Formula & Case & Functional & Remark & Result \\
\hline
reaction Al(EtCp)Cl* → AlCl* + (EtCp)* on Al/Ni-terminated NiAl(110) & - & harmonic transition-state theory on rev-vdW-DF2 & this method missed its lab check on barriers; the saddle has no imaginary mode on a rigid slab & log₁₀ of the forward rate constant k$_{f}$ (s⁻¹) at 200 °C 7.5; log₁₀ of the forward rate constant k$_{f}$ (s⁻¹) at 300 °C 8.3; log₁₀ of the forward rate constant k$_{f}$ (s⁻¹) at 400 °C 8.9; log10 of the reverse reaction rate per site in s⁻¹ at unit coverages and 300 °C 10.9 \\
sapphire (Al$_{2}$O$_{3}$) & Al-site Fe, μ$_{tot}$(q = 0) = 5 μB, μ$_{tot}$(q = -1) = 4 μB & r²SCAN & - & offset ΔQ of the potential energy curve minima for charge states 0 and -1 1.02 amu^½ Å; largest atomic displacement between the 0 and -1 charge states 0.09 angstrom \\
SiCl$_{3}$N(CH$_{3}$)$_{2}$* → N(CH$_{3}$)$_{2}$* + SiCl$_{3}$* on the Si-terminated (10$\bar{1}$1) surface of hexagonal MoSi$_{2}$ & - & r2SCAN+rVV10//rev-vdW-DF2 & not checked against measurements & ΔE$_{r}$ (each adsorbed species calculated separately) -0.54 eV \\
tetragonal ZrO$_{2}$ (P42/nmc) whose cation sites are 6.25% Y and 6.25% Ga and whose O sites are 3.12% vacant for charge compensation & fully relaxed Zr$_{28}$Y$_{2}$Ga$_{2}$O$_{62}$ supercell, one special quasi-random structure & r²SCAN & not checked against measurements & minimum pseudocubic lattice parameter 5.099 angstrom; length of the middle pseudocubic axis 5.141 angstrom; longest pseudocubic lattice parameter 5.142 angstrom \\
amorphous SiO$_{2}$ with 4.1 Si-CH$_{3}$ groups/nm² & Al atom (bonded to 3 C, and to O of the surface) of intact adsorbed AlMe3, adsorbate coverage of 0.69 per nm² & PBEsol ΔSCF on r2SCAN+rVV10 geometries & not checked against measurements; one small patch, and a learned potential made the glass; at best metastable, as a reacted form is lower & XPS chemical shift of Al 2p3/2 with respect to Al bound to 3 C in gaseous trimethylaluminium -2.11 eV \\
gas-phase dissociation SnH2Et2⁺ → SnH2Et⁺ + C2H5 & - & ωB97M-V//ωB97X-D3(BJ) & not checked against measurements & D(0 K) 1.18 eV \\
amorphous In-Ga-Zn oxide (In:Ga:Zn = 2:1:1) & Ga atom (bonded to 4 O; 2.31 Å from the defect) at an O vacancy (charge +2; the missing O was bonded to 1 In and 2 Ga; nearest metals Ga at 2.3 Å, In at 2.5 Å, Ga at 2.6 Å, In at 3.1 Å and In at 3.6 Å) & LAK on r2SCAN geometries & such values missed their lab check; a learned potential made the glass & C_Q(⁷¹Ga) 22.7 MHz \\
a-InGaZnO$_{4}$ obtained at a quenching rate of 270 K ps⁻¹ & O atom (bonded to 3 In and 1 Zn at 2.05 to 2.22 Å), no defects, quench #4 & r²SCAN & such values missed their lab check; a learned potential made the glass & ¹⁷O quadrupole coupling C_Q (eQV_zz/h) 1.66 MHz; η (EFG) 0.68 \\
Si$_{2}$N$_{2}$O (amorphous) & reaction Si-O + NH3 → Si-NH2 + H-O of one molecule with one Si-O bond, one bond chosen as representative, 1.64 Å long, coordination 1 O + 3 N at the attacked Si and 2 Si at the leaving O, angle at that O 114° & transition-state theory on r2SCAN+rVV10 & not checked against measurements; a learned potential made the glass; other bonds change too; includes the molecule's move from another atom, where it may react more easily; the attacked bond doesn't fully break; no tunnelling or back reaction & log10(A/s⁻¹) at 25 °C (ZPE term included in A) 15.2; decadic logarithm of the rate coefficient in s⁻¹ for a molecule in the site neighbouring the bond at 400 °C -4.2; log10(A/s⁻¹) at 400 °C (ZPE term included in A) 14.3; decadic logarithm of the rate coefficient in s⁻¹ for a molecule in the site neighbouring the bond at 900 °C 3.4; log10(A/s⁻¹) at 900 °C (ZPE term included in A) 14.0 \\
the reaction N(CH3)2* + NH3* → HN(CH3)2* + NH2* on Mo(321) & - & rev-vdW-DF2 & this method missed its lab check & E$_{a}$ relative to separately adsorbed reactants 0.88 eV \\
a-In$_{2}$O$_{3}$ & O atom (bonded to 4 In; 3.07 Å from the defect) at interstitial H (charge -1; as H on metal; nearest metals In at 1.9 Å, In at 2.0 Å, In at 2.9 Å, In at 3.1 Å and In at 3.1 Å) & LAK on r2SCAN geometries & such values missed their lab check; a learned potential made the glass; usually not the lowest form at this charge & ¹⁷O quadrupole coupling C_Q (eQV_zz/h) -2.03 MHz \\
beta-Ga$_{2}$O$_{3}$ & Ga-site Ni, at the 4i position with 6 O nearest neighbours at 2.00 Å on average & HSE & - & nearest-neighbor Ni-O distance (charge state +1) 1.87 angstrom; Ni dopant offset from the lattice site at q = +1 0.08 angstrom; nearest-neighbor Ni-O distance (charge state 0) 1.87 angstrom; Ni dopant offset from the lattice site at q = 0 0.06 angstrom; nearest-neighbor Ni-O distance (charge state -1) 2.01 angstrom; Ni dopant offset from the lattice site at q = -1 0.04 angstrom \\
the gas-phase reaction GeCl4(NMe3) → GeCl4 + NMe3 & - & ωB97M-V//PBE0-D3(BJ) & not checked against measurements & DH_298 (bond dissociation enthalpy) 23.0 kJ mol⁻¹; ΔG$_{rxn}$ at 298 K and 1 bar -27 kJ mol⁻¹; ΔG$_{rxn}$ at 500 K and 1 bar -63 kJ mol⁻¹; ΔG$_{rxn}$ at 700 K and 1 bar -97 kJ mol⁻¹ \\
pristine Cu(111) & reaction Ru(tmm)(CO)3 → Ru(tmm)(CO)2* + CO* (Ru(tmm)(CO)3 = tricarbonyl(trimethylenemethane)ruthenium) at a full inhibitor layer of butylamine (bound by BuNH2 → C4H10N* + ½ H2; 6.1 per nm²), less one molecule per cell,, supercell area of 1.48 nm² & r2SCAN+rVV10 & not checked against measurements & final-state energy with products adsorbed, relative to reactants at infinite separation 1.92 eV \\
dissociative electron ionisation of an isolated WBr molecule (products: W, Br⁺, 2 e⁻) & - & r2SCAN-D4//ωB97X-D3(BJ) & not checked against measurements; includes a large, rough spin-orbit shift; a ground state's spin is unsure & thermodynamic threshold (T = 0 K) 15.45 eV \\
amorphous SiN:H containing 20 at.% hydrogen (modeled as Si$_{44}$N$_{62}$H$_{26}$) & reaction Si-N + H2 → Si-H + H-N of one molecule with one Si-N bond, in the pre-reaction complex at one representative 1.8 Å Si–N bond, attacked Si coordinated by 4 N, leaving N by 3 Si at 113° and 140° to that bond & r2SCAN+rVV10 & the glass is a bond-switching model & distance between the attacked Si and the leaving N 1.80 angstrom; d(Si–H) between the attacked atom and the attacking atom from the molecule 3.77 angstrom; H–H separation between the attacking and transferring atoms of the molecule 0.75 angstrom; distance between the leaving-group nitrogen and the transferring hydrogen 5.14 angstrom \\
Zn/Ti co-substituted wurtzite AlN with cation-site fractions of 16.7% Zn and 16.7% Ti & (0001) film, -1% epitaxial strain, one Al$_{32}$Zn$_{8}$Ti$_{8}$N$_{48}$ SQS supercell, single-domain state & DFT-LDA & not checked against measurements & stress-form piezoelectric constant (e33) 1.52 C/m²; stress-form piezoelectric constant (e31) -0.67 C/m²; stress-form piezoelectric constant (e15) -0.34 C/m²; e31,f -1.31 C/m² \\
SiHCl3 adsorbed on Ir(111) & - & r2SCAN+rVV10//rev-vdW-DF2 & the same calculation in rev-vdW-DF2 missed its lab check on binding energies; some starts fell apart, so it may be short-lived & harmonic Gibbs free energy of adsorption at 10 Pa and 200 °C 0.55 eV; harmonic Gibbs free energy of adsorption at 10 Pa and 300 °C 0.78 eV; harmonic Gibbs free energy of adsorption at 10 Pa and 400 °C 1.01 eV \\
fully strained (unrelaxed in-plane) epitaxial W layer on Ir(111) & 1 ML & r2SCAN+rVV10 & - & workfunction 5.67 eV; shortest bond from the contact layer to a substrate Ir atom 2.66 angstrom; Bader charge per atom in the first layer 0.37 e; absolute value of the Hirshfeld-projected spin moment per atom, top layer 0.00 Bohr magnetons; d-band center of the topmost atomic layer (E$_{F}$ = 0) 0.03 eV \\
amorphous mixed oxide of indium, gallium and zinc in the atomic proportions 4:2:3 & O atom (bonded to 2 In and 1 Ga; 3.28 Å from the defect) at an O vacancy holding one H (charge -1; as H on metal; the missing O was bonded to 3 In and 1 Zn; nearest metals In at 1.9 Å, In at 2.2 Å, In at 2.2 Å, In at 2.4 Å and Zn at 2.9 Å) & r²SCAN & such values missed their lab check; a learned potential made the glass; it may ionize in a larger cell; metals trap two of the electrons, and in HSE06 such forms are almost never as stable as charge +1 & ¹⁷O quadrupole coupling C_Q (eQV_zz/h) 5.18 MHz; η (EFG) 0.21 \\
surface reaction SiI$_{3}$OC(CH$_{3}$)(CHC(CH$_{3}$)(O))(ads) → acac(ads) + SiI$_{3}$(ads) on PtSi(011) with Si termination (lattice parameters b < a < c) & acac: acetylacetonate & harmonic transition-state theory on rev-vdW-DF2 & this method missed its lab check on barriers; only an estimate, as no saddle converged & log10 of the reaction probability per incident gas molecule at 300 °C 0.0 \\
bare C54-phase TiSi$_{2}$(001) & reaction RuO4 → Ru* + O* + O* + O* + O* (in which further bonds part too), supercell area of 1.57 nm² & r2SCAN+rVV10 & other bonds change too; the slab has a lower form & d$_{TS}$(Ru–O) of the bond cleaved in the reaction 2.40 angstrom; lower limit on the imaginary-mode wavenumber at the TS 202 cm^-1; zero-point energy of the transition state less that of the separated reactants 0.07 eV \\
gas-phase formation of Zn(HCOO)(CH$_{3}$) and CH$_{4}$ from Zn(CH$_{3}$)$_{2}$ and HCOOH by protonolysis & - & ωB97M-V//ωB97X-D3(BJ) & - & Eckart tunneling correction factor for the highest transition state at 100 °C 1.6; Eckart tunneling correction factor for the highest transition state at 200 °C 1.3; Eckart tunneling correction factor for the highest transition state at 300 °C 1.2; Eckart tunneling correction factor for the highest transition state at 400 °C 1.2 \\
GeH$_{2}$(GeH$_{3}$)-GeH$_{3}$ + HOCl reaction in water (Ge–Ge bond oxidation, Ge cluster model) & 3 additional explicit water molecules, 1 M etchant, single-step oxidation & ωB97M-V/C-PCM//B3LYP-D4 & this method missed its lab check; the change with temperature is unreliable; B3LYP-D4 and ωB97M-V disagree, so the saddle may be misplaced; ωB97M-V's barriers for Ge and SiGe are far above those from measured etch rates & common logarithm of the transition-state theory (TST) rate per bond per second in 1 molar etchant at 80 °C -11.4 \\
second intermediate in the aqueous cleavage of the Ti-N bond of Ti(OOH)(OH)2-NHTi(OH)3 (a cluster model of titanium nitride in peroxide) by HF2⁻ & 3 further explicit waters, etchant at 1 mol/L, a path on which the metal first binds the new group; at this point: with the bond whole and a new group other than water on the metal & ωB97M-V/SMD//B3LYP-D4 & - & Wiberg index of the scissile Ti–N bond to the leaving group 0.36; IAO partial charge of the central Ti 1.44 e; partial charge on the leaving nitrogen from intrinsic atomic orbital analysis -0.93 e \\
PF(ad) → F(ad) + P(ad) on IrSi(011) (Si termination, b < a < c) & - & r2SCAN+rVV10//rev-vdW-DF2 & not checked against measurements & ΔE$_{r}$ (each adsorbed species calculated separately) -1.17 eV \\
(Y, Al) co-substituted perovskite CaTiO$_{3}$ (1 Y on Ca sites and 1 Al on Ti sites per 8 formula units) & one SQS supercell relaxed to zero stress, P1 symmetry & r2SCAN+rVV10 & not checked against measurements & mean bond distance around Al 1.923 angstrom; smallest nearest-neighbor distance around Al 1.911 angstrom; Al effective coordination number 6; maximum Al displacement from the ideal position 0.03 angstrom; maximum O displacement from the ideal position 0.54 angstrom \\
thermal atomic layer deposition of rhodium from [Rh(C$_{2}$H$_{4}$)$_{2}$(acac)] and B$_{2}$H$_{6}$ on the Rh(111) surface & doses: 10 Pa for 2 s then 100 Pa for 10 s, with 5 s purges, acac: acetylacetonate & a mean-field microkinetic model on rev-vdW-DF2 (worse than guessing on published processes) & this model missed its lab check; the model has no sink for the precursor's carbon, so any that stays limits growth; saturation is unsure, as dense layers rebuild the surface; no growth of Rh, with solid B favoured; that may be false, as this functional puts deposition too far uphill & net growth per cycle (GPC) of Rh at 200 °C 0.00 atoms/nm²; net growth per cycle (GPC) of Rh at 300 °C 0.00 atoms/nm² \\
gaseous AlMeCl2(NMe3) & - & PBE0-D3(BJ) & - & Al-C bond length (central atom to ligand) 1.948 angstrom; Al-Cl bond length (central atom to ligand) 2.142 angstrom; Al-N bond length (central atom to ligand) 2.033 angstrom; IAO charge on the central Al 0.99 e; net Bader charge on the Al center 2.40 e \\
otherwise H-terminated Si(001)-(2×1) & reaction C2H4(g) → C2H4* (addition to dangling bonds; one C atom bonds to each site) at the two atoms of one dimer (bare Si and bare Si), surface supercell of 2.36 nm² & HSE06-D3(BJ)//r2SCAN+rVV10 with a ωB97M-V cluster correction & r2SCAN+rVV10 missed its lab check on barriers & forward reaction barrier from the adsorbed state 0.19 eV; TS energy vs. separated reactants -0.47 eV; activation energy for the back reaction 1.97 eV \\
otherwise clean Ge(001) 2×1 surface with one substitutional P atom dimerised with the first atom & reaction H* + H* → H2(g) (recombinative desorption) at neighbouring atoms of two dimers in one row (Ge-H and Ge-H), surface supercell of 2.56 nm² & HSE06-D3(BJ)//r2SCAN+rVV10 & not checked against measurements & surface reaction energy excluding product desorption 1.37 eV \\
CuCl(110) & vacancy left by removing a top Cu atom (originally bonded to 3 Cl) and 1 Cl, 1.60 nm² cell & r2SCAN+rVV10 & not checked against measurements; the whole slab distorted, so it may not be the real surface & change in energy once the other metal atoms can change sites -0.25 eV \\